LaIrPdSb₂ (lanthanum iridium palladium antimonide) [Cmme, #67], Pb at the Sb position (PbSb) (4-fold site), site fraction 1/12 / PBEsol / average DOS within approximately ±0.4 eV of the Fermi level 0.456 states/eV per atom
ramsdellite-type titanium(IV) oxide, Zn at the Ti position (ZnTi), site fraction 1/8 / r2SCAN / net μ_spin per cell 2 μ_B / maximum site-projected spin moment 0.547 μ_B
VPtSSe3 [Cm] / HSE12s / total magnetic moment per atom 0.2 μ_B/atom
Mg₂ZnS₂Se [Cmc2₁, #36], (110) slab, 6.0 Å slab / HSE06 / electron affinity (EA) 2.9 eV
PdAuBi4 [P21/c], (010) surface, 6.8 Å film / r2SCAN / average nearest-neighbor distance 2.723 Å / slab thickness d between the centres of the outermost atoms 4.913 Å / closest atom–atom distance 2.698 Å
Ta4InSe4S4 [F-43m], (001) surface, 10.4 Å film / PBEsol / work function φ 4.6 eV
AuInTe₂ (gold indium telluride) [Pccm, #49], 2D form, 1 layer thick / HSE06+D3 / ionisation energy 6.1 eV
Ta-In compound Ta₅In [C2/m, #12], vanadium at the Ta position (site 1 of 3), site fraction 1/20 / r²SCAN+SOC / average DOS within approximately ±0.4 eV of the Fermi level 0.844 states/eV per atom